DFT results

Crystal & Symmetry & Theory & L* value & CIELAB a* & b* & CIE 1976 a,b chroma \\
\hline
CaYNi$_{2}$As$_{2}$ & P$\bar{3}$m1 & r²SCAN & 72 & -12 & 13 & 18 \\
HfAgAuZn & F-43m & r²SCAN & 72 & 7 & 4 & 8 \\
Sr$_{3}$Zn$_{2}$Bi$_{4}$ & C2/m & r²SCAN+rVV10 & 72 & 0.00 & -5 & 5 \\
Zn$_{2}$Ga$_{5}$ & C2/c & r²SCAN & 92 & 0.00 & -2 & 2 \\